Computed values

Q: What does transition-state theory on PBEsol with r2SCAN+rVV10's prefactor give for an adsorbed Pd monomer at a type-B step (triangular microfacet) on Ag(111) (remark: the same calculation in r2SCAN+rVV10 missed its lab check on barriers)?
A: The rate constant k(25 °C) per path for descent of the step by hopping is 1.5 s⁻¹, the rate constant k(100 °C) per path for descent of the step by hopping is 370 s⁻¹, the rate constant k(250 °C) per path for descent of the step by hopping is 200000 s⁻¹ and the rate constant k(400 °C) per path for descent of the step by hopping is 6.7e+06 s⁻¹.

Q: What does transition-state theory on RPBE with PBEsol's prefactor give for a single adatom of Ir at a step of type A (square microfacet) on Pd(111) (remark: the same calculation in r2SCAN+rVV10 missed its lab check on barriers; the adatom is metastable, as it's lower once it enters or rearranges the surface; functionals disagree on its spin; the slab's magnetism may be an artefact)?
A: The rate constant k(25 °C) per path for descent of the step by hopping is 7.5 s⁻¹, the rate constant k(100 °C) per path for descent of the step by hopping is 1500 s⁻¹, the rate constant k(250 °C) per path for descent of the step by hopping is 620000 s⁻¹ and the rate constant k(400 °C) per path for descent of the step by hopping is 1.7e+07 s⁻¹.

Task: estimate the transition-state theory on RPBE with PBEsol's prefactor result for a single Zr adatom at a B step (with a triangular microfacet) of Pt(111) (remark: the same calculation in r2SCAN+rVV10 missed its lab check on barriers; the adatom is metastable, as it's lower once it enters or rearranges the surface; the program warned about an electronic state).
Answer: rate constant k(25 °C) per path for descent of the step by hopping 1100 s⁻¹, rate constant k(100 °C) per path for descent of the step by hopping 81000 s⁻¹, rate constant k(250 °C) per path for descent of the step by hopping 1.1e+07 s⁻¹ and rate constant k(400 °C) per path for descent of the step by hopping 1.6e+08 s⁻¹